| Crystal | Case | Functional | Remark | Energy with respect to 0.875 SrTiO3 + 0.125 SrZrO3 in their perovskite phases [meV per formula unit] |
|---|---|---|---|---|
| perovskite SrTiO3 with 1 Zr for Ti in 8 formula units | stress-free | GGA-PBEsol | not checked against measurements | 38.6 |